Simulation summary

r²SCAN run on Nd2O5Si(001) slab in C2/c finished: surface energy = 1.17 J/m²
r²SCAN run on B8HV8 in Pm, nonmagnetic calculation finished: formation energy = -0.82 eV per atom
GGA-PBEsol run on BiO3Y3(100) slab in C2/m finished: surface energy = 0.74 J/m²
HSEsol run on K2Si4O9 in P63/m finished: magnetic moment = 0.00 μB per atom